DFT results

r2SCAN+rVV10 gives C10H8I2N2Ni (C2/c) (remark: doubtful) a mean electron mass of 3.19 electron masses.

PBEsol+D3(BJ) predicts that TeI4 (I4_1/amd, #141) has a mean electron mass of 1.17 electron masses.

TPSS gives Rb3AgH4 (Imm2, #44) a mean electron mass of 0.83 electron masses.

HSE12s predicts that TlGeSbBr6 (P312, #149) has a mean electron mass of 0.43 electron masses.